P diffusion along the (21-31) twin boundary in hcp Ru by r²SCAN (remark: this method missed its lab check) → energy difference between substitutional P and the most stable state of P there 0.16 eV, relative energy of the substitutional P–vacancy pair on Ru sites, referenced to the most stable P state there 1.34 eV, E(P interstitial or interstitialcy) − E(most stable P state there) 0.00 eV